DFT results

Experiment gives AlP (F-43m) a smallest direct gap of 3.6 eV (cubic, 4.2 K, at Γ point). Within RPBE, zinc-blende AlP (F-43m) is found to have a theoretical minimum direct energy gap of 3.083 eV.
Within r2SCAN, O₉Te₂V₂ (Fdd2) (+3% biaxial strain in the (001) plane, other dimensions held) (remark: doubtful) is found to have a directionally averaged hole effective mass (harmonic mean) of 2.715 mₑ.
Rb2Hf2O5 (P4/mmm) was studied in SevenNet-l3i5 (machine-learned potential), where its elastic stiffness c44 equals 37.94 GPa, its ν_VRH equals 0.295, its longitudinal sound velocity vl (polycrystalline) equals 4.696 km/s, its transverse wave speed cT in a polycrystalline solid equals 2.532 km/s and its elastic Debye temperature θD equals 328.6 K.
Ga3AlO6 (Cm) (+2% uniaxial strain along [001]) was studied in PBEsol, where its average volume per atom equals 10.3 Å³/atom.
Within LDA, dhcp aluminium (remark: doubtful) is found to have a Fermi velocity averaged over the Fermi surface of 12.62 10⁵ m/s.
AuAg7InPb (Pm) was studied in MACE-MPA-0 (machine-learned potential), where its modulus of rigidity (Hill average) equals 12.64 GPa, its VRH Young's modulus equals 35.51 GPa, its ν_VRH equals 0.405, its longitudinal sound velocity vl (polycrystalline) equals 2.744 km/s, its transverse wave speed cT in a polycrystalline solid equals 1.096 km/s and its elastic Debye temperature θD equals 135.9 K.
Re₂S₃Se₅W₂ (P3m1) was studied in PBE+D3(BJ), where its density of states within about 0.4 eV of the Fermi energy equals 0.446 states/eV per atom.
Within PBE, A-type yttrium sesquioxide is found to have an electron band mass of 0.80 mₑ.
lanthanum yttriate (LaYO₃) (P3m1) (-2.25% uniaxial strain along [1-100], other dimensions held) was studied in PBE, where its theoretical minimum direct energy gap equals 4.487 eV.
AsCoZr (F4̄3m) was studied in TASK, where its electron band mass equals 2.01 mₑ.
PbS₂Sn (P4mm) was studied in rev-vdW-DF2 (remark: doubtful: the cell is unstable against strain in DFT), where its elastic stiffness c11 equals 31.27 GPa, its elastic stiffness c12 equals 73.85 GPa, its elastic stiffness c13 equals 19.25 GPa, its elastic stiffness c33 equals 30.89 GPa and its elastic stiffness c44 equals 6.38 GPa.
Within PBE, Ag₂NbO₆Ta (R3) is found to have an electron band mass of 0.85 mₑ.
Within PBEsol, a 2D form of SSeSn₂ (on the lattice of Ge2SSe) is found to have an avg. NN distance rNN of 2.652 Å, a height difference Δz between the highest and lowest atoms of 3.308 Å and a Sn-site bond distance averaged over the first neighbor shell of 2.775 Å.
O₉Pb₂SnTi₃ (P4/mmm) (at 4 GPa) was studied in r2SCAN, where its theoretical minimum direct energy gap equals 1.602 eV.
P₂PbSi (P3m1) (-1.5% biaxial strain in the (0001) plane, other dimensions held) was studied in LDA, where its theoretical band gap equals 0.00 eV.
Experiment gives MoO3 (Pnma) a Debye temperature of 340 K (calorimetric, specific heat). Within r2SCAN, cubic molybdic anhydride is found to have a ν_VRH of 0.274, a longitudinal sound velocity vl (polycrystalline) of 9.493 km/s, a transverse wave speed cT in a polycrystalline solid of 5.301 km/s and an elastic Debye temperature θD of 735.9 K.